Calculated properties

Within MS2, B2 cobalt aluminide (Pm-3m) (+3% equibiaxial strain in (111)) is found to have a cell volume per atom of 12 Å^3/atom. orthorhombic RuIrNi2Al4 (Pmm2) was studied in AM05, where its near-Fermi-level density of states (DOS, window half-width ≈ 0.2 eV) equals 0.438 states/eV per atom. WCo3Al2 (P4/mmm) (+0.75% biaxial strain in the (001) plane) was studied in HSE06 (remark: without LO-TO splitting), where its highest-frequency Γ mode without LO–TO splitting equals 428 1/cm. Within PBEsol+DMFT, orthorhombic V3Cr2 (Fmmm) is found to have a long-time d-shell moment in the paramagnet (maximum over sites) of 0.252 μ_B, a largest unscreened (instantaneous) d-shell local moment of 1.960 μ_B and a mass enhancement factor of 1.271. rhombohedral Al5As4Sb (R3m) was studied in r²SCAN, where its harmonic average of the effective mass of holes over crystal directions equals 0.293 m_0. VMo5Ge2 (P-4m2) was studied in HSE06 (remark: without LO-TO splitting), where its highest-frequency Γ mode without LO–TO splitting equals 280 1/cm. monoclinic Mg2ZnC3N6 (C2/m) was studied in LDA, where its harmonic average of the effective mass of holes over crystal directions equals 0.989 m_0. orthorhombic Ga4PAsSb2 (Amm2) was studied in PET-OMAD-S (machine-learned potential), where its cell volume per atom equals 25 Å^3/atom. Within PBE0, rhombohedral InGa4Sb5 (R3m) (+2.4% equibiaxial strain in (0001)) (remark: doubtful) is found to have a calculated band gap of 0.6 eV. tetragonal SrCuO2 (-1.6% equibiaxial strain in (001)) was studied in r²SCAN, where its strain perpendicular to the (001) plane equals 0.885 %. trigonal GaAlBAs3 (P3m1) was studied in HSE06, where its calculated smallest valence-to-conduction band gap at the same k-point equals 1.036 eV. trigonal Y3AuZn2 (P-3m1) was studied in MACE-MPA-0 (machine-learned potential), where its modulus of rigidity (Hill average) equals 31.07 GPa, its VRH Young's modulus equals 80.30 GPa, its elastic stiffness constant C11 equals 110.9 GPa, its elastic stiffness constant C12 equals 44.36 GPa, its elastic stiffness constant C13 equals 40.07 GPa and its elastic stiffness constant C33 equals 109.1 GPa. tetragonal GdSnN (P4/nmm) was studied in optB86b-vdW+U, where its near-Fermi-level density of states (DOS, window half-width ≈ 0.2 eV) equals 0.511 states/eV per atom, its spin polarization ratio near the Fermi energy equals 8.08 % and its max. atomic spin moment m_s equals 6.828 μ_B. orthorhombic Sc3N2S (Immm) was studied in optB88-vdW, where its near-Fermi-level density of states (DOS, window half-width ≈ 0.2 eV) equals 0.242 states/eV per atom. Within PET-OMat-S (machine-learned potential), orthorhombic Sc2InGaN4 (Amm2) (uniaxial strain ε = -2.4% along [100]) is found to have an E(ε) − E(0) of 4.349 meV per atom and an applied uniaxial stress (σ > 0 for tension) of -4.167 GPa. LaHfNbO6 (P-31c) (+1% biaxial strain in the (0001) plane, other dimensions held) was studied in r2SCAN-L, where its calculated smallest valence-to-conduction band gap at the same k-point equals 3.862 eV. monoclinic Ag2VPO6 (C2/m) was studied in vdW-DF-cx, where its calculated smallest valence-to-conduction band gap at the same k-point equals 1.839 eV. RhAsSe (P213) (at 10 GPa) was studied in r²SCAN, where its unit-cell edge length a equals 5.851 Å, its mass density equals 8.517 g/cm^3, its avg. NN distance r_NN equals 2.403 Å, its min. Rh–1NN distance equals 2.415 Å, its distance from rhodium to the furthest atom in its first coordination sphere equals 2.462 Å and its volume change equals -5.834 %. In the lab, RhAsSe (pyrite type, Pa-3) at ambient pressure shows a density of 8.16 g/cm³ (298 K, X-ray density). Within OFR2, PtNiGeSi (Pmc21) is found to have a near-Fermi-level density of states (DOS, window half-width ≈ 0.2 eV) of 0.263 states/eV per atom. MgV2O6 (C2/m) (-2.4% biaxial strain in the (010) plane) was studied in HSE06, where its min. optical phonon freq. at Γ (imag. as negative) equals 102.2 1/cm. tetragonal BaPt2In2 (I4/mmm) (at p = 3 GPa) was studied in HSE06, where its near-Fermi-level density of states (DOS, window half-width ≈ 0.2 eV) equals 0.470 states/eV per atom. WRuPtPd (Pmmm) was studied in HSE06, where its near-Fermi-level density of states (DOS, window half-width ≈ 0.2 eV) equals 0.520 states/eV per atom and its Fermi velocity averaged over the Fermi surface equals 4.480 10⁵ m/s. orthorhombic Sr2Cd3O5 (Immm) (in the Sr2Zn3O5 lattice) was studied in LDA, where its near-Fermi-level density of states (DOS, window half-width ≈ 0.2 eV) equals 0.134 states/eV per atom. monoclinic Ag2HgSiSe3Te (Cm) (-0.75% equibiaxial strain in (001)) was studied in PBEsol, where its near-Fermi-level density of states (DOS, window half-width ≈ 0.2 eV) equals 0.059 states/eV per atom, its E(ε) − E(0) equals 0.388 meV per atom and its mean in-plane stress σ_∥ (positive = tensile) equals -0.318 GPa.